Au2PTe3I2 (Pm, no. 6)
functional: PET-OMAD-S (machine-learned potential)
maximum zone-centre vibrational frequency of the computational cell: 279.5 cm^-1

ordered Ta0.5Nb0.5P (P-6m2, no. 187), (11-20) surface plane, 8.3 Å thick
functional: DFT (PBE)
surface formation energy: 2.4 J m⁻²

Mo (molybdenum) (Im-3m, no. 229), point defect Re_{Mo}, x_Re = 3.12%
functional: DFT (PBE)
unit cell dimension a: 3.160 Å
average distance from the dopant site to its 8 nearest neighbors: 2.734 Å
relative change in volume per atom: -0.222 %

body-centered cubic elemental tantalum, (110) surface plane, 11.7 Å thick
functional: rSCAN
remark: doubtful: it includes the strain energy of another functional's geometry
surface formation energy: 2.5 J m⁻²
expt.: Ta (Im-3m): mean surface energy 2.5 J/m² (solid-vapor, at the melting point)

MoSe2 (molybdenum(IV) selenide), point defect P_{Se} in a sheet, x_P = 7.14%
functional: HSE03
electron affinity χ: 5.2 eV

W2B (I4/mcm)
functional: r2SCAN meta-GGA
formation energy from the elements: -0.3 eV per atom
expt.: formation enthalpy -66.9 kJ/mol (tetragonal, 298 K)

rhombohedral Bi2Se3 (R-3m), sheet, 2 layers
functional: PBE+D3(BJ)
average electron effective mass: 0.10 mₑ

W3S4Se2 (Cm, no. 8), neutral point defect V_{W} (next to 5 S and 1 Se), vs. pure elements, 27 atoms/cell
functional: r2SCAN meta-GGA
remark: doubtful: it includes the strain energy of another functional's geometry
formation enthalpy: 6.4 eV